Calculated properties

Compound  System  Method  Remark  Result
a-HfO$_2$ with a surface OH coverage of 6.7 per nm²  reaction [C4H10O3Si]H* + Hf(NMe2)4 → [C4H10O3Si]Hf(NMe2)3* + HNMe2 (Hf(NMe2)4 = tetrakis(dimethylamido)hafnium) at a full inhibitor layer of butyltrihydroxysilane (bound by Si(nBu)(OH)3 + OH* → SiC4H11O3* + H2O; 4.2 per nm²), 1.19 nm² surface unit cell, gas-phase pressure of 10 Pa  transition-state theory on rev-vdW-DF2//r2SCAN+rVV10  not checked against measurements; one patch of a glass that a learned potential made; the reference layer relaxed to a lower form; with estimated vibrations  base-10 logarithm of the per-site net rate in s⁻¹ at 150 °C, assuming no competing reactions -4.3; base-10 logarithm of the per-site net rate in s⁻¹ at 250 °C, assuming no competing reactions -4.6; base-10 logarithm of the per-site net rate in s⁻¹ at 350 °C, assuming no competing reactions -4.8
clean Mo(110)  reaction MoF6 → MoF4* + F* + F* at a full inhibitor layer of acetic acid (bound by AcOH → C2H3O* + O* + ½ H2; 3.9 per nm²), 1.54 nm² surface unit cell, gas-phase pressure of 10 Pa  transition-state theory on rev-vdW-DF2//r2SCAN+rVV10  not checked against measurements; the adsorbed precursor is ionized, so this holds only at about one per cell; the product can fall back, so it assumes a further step that takes 1 s; with estimated vibrations  base-10 logarithm of the per-site net rate in s⁻¹ at 250 °C, assuming no competing reactions 0.7; base-10 logarithm of the per-site net rate in s⁻¹ at 400 °C, assuming no competing reactions -2.3; base-10 logarithm of the per-site net rate in s⁻¹ at 550 °C, assuming no competing reactions -4.1
clean W(110)  reaction [C2H6N]* + HfI4 → I* + [C2H6N]HfI3 at a full inhibitor layer of bis(dimethylamino)dimethylsilane (bound by SiMe2(NMe2)2 → SiC4H12N* + C2H6N*; 1.3 per nm²), 1.48 nm² surface unit cell, gas-phase pressure of 10 Pa  transition-state theory on rev-vdW-DF2//r2SCAN+rVV10  not checked against measurements; an unconfirmed saddle; with estimated vibrations  base-10 logarithm of the per-site net rate in s⁻¹ at 250 °C, assuming no competing reactions -5.3; base-10 logarithm of the per-site net rate in s⁻¹ at 350 °C, assuming no competing reactions -4.7
a-Al$_2$O$_3$ with a surface OH coverage of 7.2 per nm²  reaction Ru(PhEt)(Et-chd) → Ru(PhEt)* + Et-chd (Ru(PhEt)(Et-chd) = (1-ethyl-1,4-cyclohexadiene)(ethylbenzene)ruthenium), 1.11 nm² surface unit cell, gas-phase pressure of 10 Pa  transition-state theory on HSE06-D3(BJ)//r2SCAN+rVV10  r2SCAN+rVV10 missed its lab check on sticking probabilities; a lower path may exist; an upper limit; from a constrained structure, not a true saddle; one patch of a glass that a learned potential made; the slab has a lower form; with estimated vibrations  base-10 logarithm of the per-site net rate in s⁻¹ at 150 °C, assuming no competing reactions -18.4
bare TiN(100)  reaction [C2H5S]* + Mo(CO)6 → [C2H5S]Mo(CO)5* + CO at a full inhibitor layer of ethanethiol (bound by EtSH → C2H5S* + ½ H2; 5.0 per nm²), less one molecule per cell,, 1.78 nm² cell, gas at 10 Pa  transition-state theory on optB88-vdW//r2SCAN+rVV10  not checked against measurements; other bonds change too; with estimated vibrations  base-10 logarithm of the per-site net rate in s⁻¹ at 150 °C, assuming no competing reactions -4.7; base-10 logarithm of the per-site net rate in s⁻¹ at 250 °C, assuming no competing reactions -4.2; base-10 logarithm of the per-site net rate in s⁻¹ at 350 °C, assuming no competing reactions -3.8
bare Ru(0001)  reaction Hf(MeCp)2Me2 → C14H19Hf* + H* (by C-H scission; Hf(MeCp)2Me2 = dimethylbis(methylcyclopentadienyl)hafnium) at a full inhibitor layer of butanethiol (bound by BuSH → C4H9S* + ½ H2; 5.7 per nm²), less one molecule per cell,, 1.57 nm² cell, gas at 10 Pa  transition-state theory on r2SCAN+rVV10  not checked against measurements; assumes that the H is carried off; with estimated vibrations  base-10 logarithm of the per-site net rate in s⁻¹ at 150 °C, assuming no competing reactions -15.2; base-10 logarithm of the per-site net rate in s⁻¹ at 250 °C, assuming no competing reactions -12.9; base-10 logarithm of the per-site net rate in s⁻¹ at 350 °C, assuming no competing reactions -11.3
a-SiO$_2$ with a surface OH coverage of 4.1 per nm²  reaction O-H* + Ni(dmap)2 → O-Ni(dmap)* + Hdmap (Ni(dmap)2 = bis(1-dimethylamino-2-propoxo)nickel), 1.45 nm² surface unit cell, gas-phase pressure of 10 Pa  transition-state theory on HSE06-D3(BJ)//r2SCAN+rVV10  r2SCAN+rVV10 missed its lab check on sticking probabilities; a spin crossing wasn't calculated; a structure isn't fully relaxed; an unconfirmed saddle; its electronic state is in doubt; one patch of a glass that a learned potential made; the path was followed in a higher electronic state; the slab has a lower form; with estimated vibrations  base-10 logarithm of the per-site net rate in s⁻¹ at 150 °C, assuming no competing reactions 4.2; base-10 logarithm of the per-site net rate in s⁻¹ at 250 °C, assuming no competing reactions 4.2; base-10 logarithm of the per-site net rate in s⁻¹ at 350 °C, assuming no competing reactions 4.1; base-10 logarithm of the per-site net rate in s⁻¹ at 450 °C, assuming no competing reactions 4.1
a-Ta$_2$O$_5$ (4.7 OH/nm²) bearing O-MoO$_2$Br* from O-H* + MoO$_2$Br$_2$ → O-MoO$_2$Br* + HBr  reaction MoO2Br* + H2 → MoHO2* + HBr, 1.27 nm² surface unit cell, gas-phase pressure of 10 Pa  transition-state theory on HSE06-D3(BJ)//r2SCAN+rVV10  not checked against measurements; one patch of a glass that a learned potential made; the adsorbed and transition states count from slightly different forms of the surface; the precursor's own reaction is doubtful; the slab has a lower form  base-10 logarithm of the per-site net rate in s⁻¹ at 150 °C, assuming no competing reactions -14.7; base-10 logarithm of the per-site net rate in s⁻¹ at 250 °C, assuming no competing reactions -11.5; base-10 logarithm of the per-site net rate in s⁻¹ at 350 °C, assuming no competing reactions -9.2; base-10 logarithm of the per-site net rate in s⁻¹ at 450 °C, assuming no competing reactions -7.6
amorphous Si$_3$N$_4$ with 4.3 × 10¹⁴ F/cm² and 4.3 × 10¹⁴ NH/cm²  reaction N-H* + Hf(MeCp)2Me(OMe) → N-Hf(MeCp)2Me* + MeOH (Hf(MeCp)2Me(OMe) = methoxo(methyl)bis(methylcyclopentadienyl)hafnium), 1.16 nm² surface unit cell, gas-phase pressure of 10 Pa  transition-state theory on HSE06-D3(BJ)//r2SCAN+rVV10  r2SCAN+rVV10 missed its lab check on sticking probabilities; its edge-sharing tetrahedra may be unusually reactive; one patch of a glass that a learned potential made; the slab has a lower form; with estimated vibrations  base-10 logarithm of the per-site net rate in s⁻¹ at 150 °C, assuming no competing reactions -4.0; base-10 logarithm of the per-site net rate in s⁻¹ at 250 °C, assuming no competing reactions -4.0; base-10 logarithm of the per-site net rate in s⁻¹ at 350 °C, assuming no competing reactions -3.9; base-10 logarithm of the per-site net rate in s⁻¹ at 450 °C, assuming no competing reactions -3.9
clean Cu(111)  reaction CoCp(CO)2 → Co(C5H5)(CO)* + CO* (CoCp(CO)2 = dicarbonyl(cyclopentadienyl)cobalt), 0.88 nm² surface unit cell, gas-phase pressure of 10 Pa  transition-state theory on optB88-vdW//r2SCAN+rVV10  r2SCAN+rVV10 missed its lab check on sticking probabilities; a structure isn't fully relaxed; the product can fall back, so it assumes a further step that takes 1 s  base-10 logarithm of the per-site net rate in s⁻¹ at 150 °C, assuming no competing reactions -0.7; base-10 logarithm of the per-site net rate in s⁻¹ at 250 °C, assuming no competing reactions -3.1; base-10 logarithm of the per-site net rate in s⁻¹ at 350 °C, assuming no competing reactions -4.7; base-10 logarithm of the per-site net rate in s⁻¹ at 450 °C, assuming no competing reactions -5.8
bare cubic-phase TaN(100) with a distortion  reaction Mo(cht)(CO)3 → Mo(cht)(CO)2* + CO* (Mo(cht)(CO)3 = tricarbonyl(cycloheptatriene)molybdenum), 1.54 nm² surface unit cell, gas-phase pressure of 10 Pa  transition-state theory on r2SCAN+rVV10  this method missed its lab check on sticking probabilities; a structure isn't fully relaxed; its electronic state is in doubt; the adsorbed molecule has a nearly broken bond; the ideal slab's distortion is peculiar to this cell; the product can fall back, so it assumes a further step that takes 1 s; with estimated vibrations  base-10 logarithm of the per-site net rate in s⁻¹ at 150 °C, assuming no competing reactions -8.0; base-10 logarithm of the per-site net rate in s⁻¹ at 250 °C, assuming no competing reactions -6.5; base-10 logarithm of the per-site net rate in s⁻¹ at 350 °C, assuming no competing reactions -5.4; base-10 logarithm of the per-site net rate in s⁻¹ at 450 °C, assuming no competing reactions -4.6
disordered RuO$_2$ on Ru(0001) with an OH density of 3.8 nm⁻² (ruthenium native-oxide model)  reaction [C5H7O2]* + Ru(tmm)(CO)3 → [C5H7O2]Ru(tmm)(CO)2* + CO (Ru(tmm)(CO)3 = tricarbonyl(trimethylenemethane)ruthenium) at a full inhibitor layer of acetylacetone (enol) (bound by Hacac + OH* → C5H7O2* + H2O; 2.5 per nm²), 1.57 nm² surface unit cell, gas-phase pressure of 10 Pa  transition-state theory on rev-vdW-DF2//r2SCAN+rVV10  not checked against measurements; its electronic state is in doubt; one patch of a glass that a learned potential made; with estimated vibrations  base-10 logarithm of the per-site net rate in s⁻¹ at 150 °C, assuming no competing reactions -11.0; base-10 logarithm of the per-site net rate in s⁻¹ at 250 °C, assuming no competing reactions -9.1; base-10 logarithm of the per-site net rate in s⁻¹ at 350 °C, assuming no competing reactions -7.8
clean Co(0001)  reaction C4H9S* → C4H9* + S* at a full inhibitor layer of butanethiol (bound by BuSH → C4H9S* + ½ H2; 6.1 per nm²), surface cell area 1.47 nm²  transition-state theory on rev-vdW-DF2//r2SCAN+rVV10  r2SCAN+rVV10 missed its lab check on layers' densities and losses; other bonds change too; the product can fall back, so it assumes a further step that takes 1 s; the products may lie far above their lowest places; with estimated vibrations  base-10 logarithm of the per-site net rate in s⁻¹ at 150 °C, assuming no competing reactions -9.8; base-10 logarithm of the per-site net rate in s⁻¹ at 250 °C, assuming no competing reactions -8.0; base-10 logarithm of the per-site net rate in s⁻¹ at 350 °C, assuming no competing reactions -6.7
clean (100)-oriented TiC surface  reaction MoOCl4 → MoOCl3* + Cl*, 1.21 nm² surface unit cell, gas-phase pressure of 10 Pa  transition-state theory on optB88-vdW//r2SCAN+rVV10  r2SCAN+rVV10 missed its lab check on sticking probabilities; the product can fall back, so it assumes a further step that takes 1 s  base-10 logarithm of the per-site net rate in s⁻¹ at 150 °C, assuming no competing reactions 2.1; base-10 logarithm of the per-site net rate in s⁻¹ at 250 °C, assuming no competing reactions 1.7; base-10 logarithm of the per-site net rate in s⁻¹ at 350 °C, assuming no competing reactions 1.5; base-10 logarithm of the per-site net rate in s⁻¹ at 450 °C, assuming no competing reactions 1.3
a-MoO$_3$ with 4.1 OH/nm² (Mo native oxide model)  reaction C2H5O* + H2O → EtOH + OH* at a full inhibitor layer of ethanol (bound by EtOH + OH* → C2H5O* + H2O; 3.4 per nm²), 1.46 nm² surface unit cell, gas-phase pressure of 10 Pa  transition-state theory on r2SCAN+rVV10  this method missed its lab check on layers' densities and losses; one patch of a glass that a learned potential made; the loss may only thin the layer  base-10 logarithm of the per-site net rate in s⁻¹ at 150 °C, assuming no competing reactions -2.5; base-10 logarithm of the per-site net rate in s⁻¹ at 250 °C, assuming no competing reactions -2.0; base-10 logarithm of the per-site net rate in s⁻¹ at 350 °C, assuming no competing reactions -1.6; base-10 logarithm of the per-site net rate in s⁻¹ at 450 °C, assuming no competing reactions -1.3
model of the native oxide film on cobalt, wurtzite CoO(0001) with bridging OH at a surface density of 5.7 nm⁻²  reaction Ru(tmm)(CO)3 → C7H5O3Ru* + H* (by C-H scission, and then H2O leaves to the gas; Ru(tmm)(CO)3 = tricarbonyl(trimethylenemethane)ruthenium) at a full inhibitor layer of aniline (bound by aniline + OH* → C6H6N* + H2O; 3.6 per nm²), less one molecule per cell,, 1.40 nm² surface unit cell, gas-phase pressure of 10 Pa  transition-state theory on optB88-vdW//r2SCAN+rVV10  not checked against measurements; an unconfirmed saddle; other bonds change too; this method nearly closes the oxide's gap; with estimated vibrations  base-10 logarithm of the per-site net rate in s⁻¹ at 150 °C, assuming no competing reactions -6.7; base-10 logarithm of the per-site net rate in s⁻¹ at 250 °C, assuming no competing reactions -5.1; base-10 logarithm of the per-site net rate in s⁻¹ at 350 °C, assuming no competing reactions -4.4
hydroxylated monoclinic ZrO$_2$ (-111) surface with a bridging OH density of 4.5 nm⁻²  reaction O-H* + MoO2(acac)2 → O-MoO2(acac)* + Hacac (MoO2(acac)2 = bis(acetylacetonato)dioxomolybdenum), 1.33 nm² surface unit cell, gas-phase pressure of 10 Pa  transition-state theory on optB88-vdW//r2SCAN+rVV10  r2SCAN+rVV10 missed its lab check on sticking probabilities; includes a rearrangement of the surface; with estimated vibrations  base-10 logarithm of the per-site net rate in s⁻¹ at 150 °C, assuming no competing reactions 4.0; base-10 logarithm of the per-site net rate in s⁻¹ at 250 °C, assuming no competing reactions 4.1; base-10 logarithm of the per-site net rate in s⁻¹ at 350 °C, assuming no competing reactions 4.1; base-10 logarithm of the per-site net rate in s⁻¹ at 450 °C, assuming no competing reactions 4.0